Simulation summary

HSE06 gives the (100) surface of SrGeO3 in P21/c (ending in O over Sr, from the bulk band edges) an E<sub>vac</sub> − E<sub>CBM</sub> of 0.8 eV.
HSE06 gives a (101)-oriented surface of Al<sub>2</sub>BaO<sub>4</sub> in P2<sub>1</sub>2<sub>1</sub>2<sub>1</sub> (Ba<sub>4</sub>O<sub>4</sub> termination above O, from the bulk band edges) an E<sub>vac</sub> − E<sub>CBM</sub> of 0.1 eV.
HSE06 gives a (011)-oriented surface of YLaO<sub>3</sub> in Ibca (O termination above Y, from the bulk band edges) an E<sub>vac</sub> − E<sub>CBM</sub> of 0.2 eV.
HSE06 gives a (110)-oriented surface of pyrite-type FeSe<sub>2</sub> (half a plane of Se termination above FeSe and Se, from the bulk band edges) an E<sub>vac</sub> − E<sub>CBM</sub> of 4.5 eV.
HSE06 gives a (010)-oriented surface of CrCoY<sub>2</sub>O<sub>6</sub> in P2<sub>1</sub>/c (2 O termination above Y, from the bulk band edges) an E<sub>vac</sub> − E<sub>CBM</sub> of 3.2 eV.
r²SCAN predicts that the (010) surface of Sr2PbO4 in Pbam (ending in Sr over O, from the bulk band edges) has an E<sub>vac</sub> − E<sub>CBM</sub> of 2.7 eV.
HSE06 gives a (01-12)-oriented surface of RuSr<sub>3</sub>LiO<sub>6</sub> in R-3c (half a plane of LiSr termination above O, from the bulk band edges) an E<sub>vac</sub> − E<sub>CBM</sub> of 1.1 eV.
r²SCAN+rVV10 predicts that a (10-1)-oriented surface of C<sub>8</sub>H<sub>11</sub>NO<sub>7</sub> in P-1 (H termination above H<sub>2</sub>O, from the bulk band edges) has an E<sub>vac</sub> − E<sub>CBM</sub> of 3.4 eV.
r²SCAN predicts that the (110) surface of Zn3N2 in Ia-3 (ending in Zn2N over Zn2N2, from the bulk band edges) has an E<sub>vac</sub> − E<sub>CBM</sub> of 4.0 eV.
r²SCAN+rVV10 gives a (105)-oriented surface of Ga<sub>2</sub>InAg<sub>3</sub>Se<sub>6</sub> in I-4 (Ag termination above Se, from the bulk band edges) an E<sub>vac</sub> − E<sub>CBM</sub> of 4.9 eV.
HSE06 predicts that a (10-11)-oriented surface of Al<sub>2</sub>CaAs<sub>2</sub>O<sub>7</sub> in R32 (half a plane of Ca termination above O, from the bulk band edges) has an E<sub>vac</sub> − E<sub>CBM</sub> of 0.8 eV.
HSE06 predicts that a (211)-oriented surface of AlAuSe<sub>2</sub> in P4<sub>2</sub>/m (Al termination above Se, from the bulk band edges) has an E<sub>vac</sub> − E<sub>CBM</sub> of 3.2 eV.